DFT results

With r2SCAN meta-GGA, we obtain for Zn<sub>2</sub>SnO<sub>4</sub> (P<sub>4122</sub>) with 3.12% of the O sites occupied by Cl (1.5×10²¹ cm⁻³) (periodic array of neutral dopants, site beside 3 Zn and 1 Sn, at the undoped r2SCAN lattice, site symmetry 1) (remark: not checked against measurements) a Δc/c upon cell relaxation of 0.758 %, a relative change in lattice parameter perpendicular to c at zero stress of 0.871 %, a Δa/a per unit doping concentration of 5.40 Å³ and a theoretical ΔE<sub>g</sub> from dopant-induced strain only of -0.101 eV.